Computed values

Sc₃AsSe₂ (space group #71) by r²SCAN → calculated band gap E_g 0.00 eV
Ca₃Lu₄O₉ (space group #12) by r²SCAN → calculated band gap E_g 3.62 eV
SiC (space group C2/c) by HSE06 → magnetization M 0.00 μB/atom
Ti₁₅S₂₈ (space group #149), orbitals: S Ti by r2SCAN+rVV10 → S s contribution to the DOS at the Fermi level of the freestanding layer 1 %, S p contribution to the monolayer DOS at the Fermi level 16 %, Ti s contribution to the DOS at the Fermi level of the freestanding layer 1 %, relative Ti d orbital weight at the Fermi energy of a free-standing single layer 79 %
Cs2Sc6Ge6N3 (space group P-3), no spin by r²SCAN → mass per unit volume 4.50 g/cm3, cohesive energy per atom 4.55 eV atom⁻¹, density of states at the Fermi level 0.554 per eV per atom
Sc₄As₃Te (space group #221), interstitial H by r2SCAN+rVV10 → net cell magnetic moment change ΔM for one added H atom 0.00 Bohr magnetons
MgCd₃TeS₃ (space group #156) by r2SCAN+rVV10 → calculated band gap E_g 0.47 eV
Ba7Cl2F12 (space group P-6), (11-20) surface by r²SCAN → γ_surf 0.55 J/m^2
Ta5Ni13Pd2 (space group Pmmn) by r²SCAN → K_0 239 GPa
Sr₂MnTiO₆ (space group #123), neutral O-site vacancy by r²SCAN → net magnetic moment of the vacancy supercell relative to the pristine supercell 0.00 Bohr magnetons
CaTi₂O₄ (space group #63) by r²SCAN → heat of formation -3.25 eV atom⁻¹
MgHfPd2Zn (space group C2/m) by r²SCAN → mass per unit volume 9.61 g/cm3, signed distance to the hull of all other phases (positive above) 47 meV/atom, cohesive energy per atom 4.16 eV atom⁻¹, density of states at the Fermi level 0.27 per eV per atom
Ca₂CuAlO₃S (space group #129) by r²SCAN → magnetization M 0.00 μB/atom
Mn2CoAl (space group F-43m) by r²SCAN → γ (most stable face and termination) 1.86 J/m^2, work function of the most stable termination of the lowest-energy surface 4.58 eV, exposed Al fraction on the most stable surface (top view) 53 %
Li2MgZn5In10Te4Se18 (space group C2) by r2SCAN+rVV10 → heat of formation -0.73 eV atom⁻¹
kotulskite (PdTe) (space group P63/mmc) by PBEsol → rigidity modulus 24 GPa, modulus of elasticity in tension 67 GPa
Co₅Ga (space group #12) by r²SCAN → K_0 189 GPa
LaC₇ (space group #12) by r2SCAN+D4 → K_0 136 GPa
B2 RhBe by r²SCAN → magnetization M 0.00 μB/atom
Ta5Mo5S2 (space group Immm) by r2SCAN+rVV10 → magnetization M 0.00 μB/atom
K2NiF4-type Rb₂MgF₄ (space group #139) by HSE06 → calculated smallest direct gap 8.88 eV
GaAl₃Sb₄(102) (space group #121) by r²SCAN (remark: on (102), with the saddle 0.14 eV below the gas) → dissociative adsorption barrier of gas-phase NH₃ (r2SCAN) 0.00 eV
KNaSi₁₀O₂₁ (space group #13) by r2SCAN+rVV10 → mass per unit volume 2.52 g/cm3, cohesive energy per atom 6.27 eV atom⁻¹
Be3Nb2N4 (space group P63/mmc) by HSE06 → calculated smallest direct gap 1.98 eV, calculated band gap including spin-orbit coupling 1.58 eV
Ni7Si (space group P4332) by r²SCAN → K_0 222 GPa
Ta2Pt (space group P4/nmm) by r²SCAN → mass per unit volume 17.97 g/cm3, signed distance to the hull of all other phases (positive above) 66 meV/atom, cohesive energy per atom 7.67 eV atom⁻¹, density of states at the Fermi level 0.78 per eV per atom
BaSrCaTeO₆ (space group #146) by HSE06 → heat of formation -2.42 eV atom⁻¹
TaNi₄PtTe₂ (space group #139) by r²SCAN → atomic volume 17.8 A^3/atom
Ho₄PtTl (space group #216) by r²SCAN (remark: 4f moments left out) → magnetization M 0.00 μB/atom
LaScSe3 (space group Pnma) by HSE06 → calculated band gap E_g 2.25 eV
Co₂V₂O₇ (cobalt(II) pyrovanadate) (space group #14) by r2SCAN+U → heat of formation -2.01 eV atom⁻¹
Ta₃Fe₄AlSb₂ (space group #44) by r²SCAN → K_0 198 GPa